LDA predicts that potassium cobalt fluoride (P4/mmm) (under uniaxial strain of +1.6% in the [110] direction) has a net moment of 0.00 μB/atom.

LDA gives Ga₂AlAsSb₂ (P3m1) a hole mass (harmonic mean over directions) of 0.083 m_e.